DFT results

According to r2SCAN, a Zn atom (bonded to 5 O; 2.76 Å from the defect) at interstitial H (charge -1; as a hydroxyl; nearest metals Zn at 2.6 Å, Ga at 2.7 Å, In at 2.7 Å, Zn at 2.8 Å and Ga at 2.8 Å) in amorphous InGaZnO4 (a-InGaZnO4) (remark: not checked against measurements; a learned potential made the glass; metals trap two of the electrons, and in HSE06 such forms are almost never as stable as charge +1; without the cell's charged background, about 0.2 eV higher per unit of positive charge; with the core hole its sign may differ) has an initial-state Zn 1s binding-energy shift (relative to its element's mean in the defect-free film) of 0.22 eV and an initial-state Zn 1s binding-energy shift (relative to the same atom without the defect) of 0.20 eV.
According to r2SCAN, a Zn atom (neighbours O at 1.94, 1.96, 1.98 and 2.02 Å; nearest metal Zn at 2.92 Å) in amorphous oxide of In and Zn in the atomic ratio 1:3 (defect-free, quenched sample 2) (remark: not checked against measurements; a learned potential made the glass) has an initial-state Zn 1s binding-energy shift (relative to its element's mean in the defect-free film) of 0.09 eV.
According to r2SCAN, a Zn atom (bonded to 4 O; 2.28 Å from the defect) at an O vacancy (charge 0; the missing O was bonded to 2 In and 2 Zn; nearest metals Zn at 1.7 Å, In at 2.0 Å, Zn at 2.3 Å, In at 2.5 Å and In at 3.2 Å) in amorphous mixed oxide of indium, gallium and zinc in the atomic proportions 3:1:2 (remark: not checked against measurements; a learned potential made the glass; it may ionize in a larger cell; with the core hole its sign may differ) has an initial-state Zn 1s binding-energy shift (relative to its element's mean in the defect-free film) of 0.62 eV and an initial-state Zn 1s binding-energy shift (relative to the same atom without the defect) of 0.47 eV.
At the r2SCAN level, a Zn atom (bonded to 5 O; 3.93 Å from the defect) at interstitial H (charge +1; as a hydroxyl; nearest metals Zn at 2.3 Å, Zn at 2.4 Å, Zn at 2.4 Å, In at 2.5 Å and Zn at 2.6 Å) in amorphous mixed oxide of indium, gallium and zinc in the atomic proportions 1:1:4 (remark: not checked against measurements; a learned potential made the glass; includes a lasting rearrangement of the glass; without the cell's charged background, about 0.2 eV higher per unit of positive charge; with the core hole its sign may differ) shows an initial-state Zn 1s binding-energy shift (relative to its element's mean in the defect-free film) of -0.09 eV and an initial-state Zn 1s binding-energy shift (relative to the same atom without the defect) of -0.19 eV.